Calculated properties

CoPt2Cu4 in P1
functional: DFT (r2SCAN)
remark: doubtful: it includes the strain energy of another functional's geometry
ΔE_mix vs. R3 Pt3Cu4 and R3 Co3Cu4: -33.30 meV atom⁻¹